DFT results

1. AlEt3 adsorbed on 4H-SiC(0001), with one H on each top Si atom, 1.02 intact molecules per nm²: RPBE-D3//r2SCAN+rVV10 (remark: not checked against measurements; counts from the monomer, though the vapour can be largely dimers) adsorption energy, defined as E(adsorbate/surface) − E(surface) − E(free adsorbate) -0.61 eV
2. the gas-phase ligand exchange RhCl3 + AlH3 → RhHCl2 + AlH2Cl: collision theory for hard spheres 5 Å across (remark: not checked against measurements; no saddle was found, and the real rate may be far lower; needs a change of spin, so may be far slower; the pair may be trapped as a complex) common logarithm of an upper bound on the second-order rate constant in cm³/molecule/s (100 °C, singlet reaction path, infinite-pressure limit) -9.4, common logarithm of an upper bound on the second-order rate constant in cm³/molecule/s (200 °C, singlet reaction path, infinite-pressure limit) -9.3, common logarithm of an upper bound on the second-order rate constant in cm³/molecule/s (300 °C, singlet reaction path, infinite-pressure limit) -9.3, common logarithm of an upper bound on the second-order rate constant in cm³/molecule/s (400 °C, singlet reaction path, infinite-pressure limit) -9.2
3. the reaction MoO2Cl2* → MoOCl2* + O* on Mo(110) precovered with 7.1 NH per nm², 1.12 nm² cell: rev-vdW-DF2 (remark: the layer has a lower arrangement that the search missed; the layer rearranges into a higher form than its reference, and a lower one may exist; the search may have missed a lower arrangement of the layer) d(Mo–O) at the transition state for the bond being cleaved 3.02 angstrom, rigid-slab imaginary frequency at the first-order saddle point, given as a positive number 36 cm-1, q_Bader(ads) at the TS -2.47 e, ΔE_ZPE‡ for the forward reaction -0.01 eV
4. copper (110) surface, bare before adsorption, with 11.2 × 10¹⁴ S atoms/cm² adsorbed, reaction H2S(g) → S(surface) + H2(g), surface unit cell of 0.72 nm²: r2SCAN+rVV10 (remark: this method missed its lab check; a rebuilt layer, which a real surface needn't reach) average reaction energy from zero to this coverage -1.14 eV
5. amorphous In2O3, In atom (with a share of the trapped electrons; neighbours O at 2.09, 2.14, 2.14 and 2.28 Å; nearest metal In at 3.08 Å; 1.81 Å from the defect) at an O vacancy holding one H (charge -1; as H on metal; the missing O was bonded to 3 In; nearest metals In at 1.8 Å, In at 1.9 Å, In at 2.2 Å, In at 3.5 Å and In at 3.5 Å): r2SCAN ΔSCF (remark: not checked against measurements; a learned potential made the glass; it may ionize in a larger cell; metals trap two of the electrons, and in HSE06 such forms are almost never as stable as charge +1; without the cell's charged background, about 0.2 eV higher per unit of positive charge) XPS chemical shift ΔEb of the In 3d level relative to its mean in the defect-free film -0.21 eV
6. cubic Li1 Pd2 Sn1 in #225, r2SCAN-optimized geometry: HSE (remark: the lattice has imaginary phonons at 295 K in one or more functionals) vF (Fermi-surface average) 11.4 ×10⁵ m/s
7. monoclinic HfO2 in P21/c, interstitial Ru, in its lowest form at each charge: HSE (remark: the spin is unsure; the supercell may bias an open shell's anisotropy; not checked against measurements) change in formation energy per unit tensile biaxial strain in the (001) plane for charge state +2 with the Fermi level at the valence band maximum -165 meV/%, dE^f/dε under [100] uniaxial tension, charge state +2, EF = EV -36 meV/%
8. amorphous oxide with a metal composition of In:Ga:Zn = 2:3:1, O atom (bonded to 3 Ga and 1 Zn; to 2 Ga and 1 Zn without the defect; 3.88 Å from the defect) at an O vacancy holding one H (charge -1; as H on metal; the missing O was bonded to 1 In and 2 Ga; nearest metals Ga at 1.6 Å, Ga at 2.2 Å, In at 2.5 Å, Ga at 2.7 Å and Ga at 3.5 Å): LAK on r2SCAN geometries (remark: such values missed their lab check; a learned potential made the glass; it may ionize in a larger cell; metals trap two of the electrons, and in HSE06 such forms are almost never as stable as charge +1; the sign means little, as η is near 1) ¹⁷O QCC (C_Q) 2.20 MHz